Computed values

At the PET-OMAD-S+D3(BJ) (machine-learned potential) level, Li2GeTe3 (Imm2) shows an E_form of -0.42 eV per atom.